DFT results

amorphous SiO₂ with 1.4 × 10¹⁴ free OH groups/cm², etch step (*O)SiF3 + H2O(g) → *OH + SiF3(OH)(g) (H2O breaking the last Si-O back bond; once the site has reacted with 2 HF), Si site with initial Si-F bond lengths of 1.56, 1.57 and 1.58 Å and Si-O of 1.59 Å, cleavage of the 1.59 Å bond, 1.45 nm² surface cell
functional: r2SCAN+rVV10
remark: one patch of a glass that a learned potential made; one site of one small amorphous model; the surface is metastable, as it has a lower form
Si-O distance at the transition state (a bond that the reaction forms): 1.71 Å
O-H distance at the transition state (a bond that the reaction forms): 1.27 Å
scissile O–H bond length in the transition structure: 1.17 angstrom
scissile Si–O bond length in the transition structure: 1.88 angstrom
lower bound on the imaginary frequency of the transition state: 1151 cm⁻¹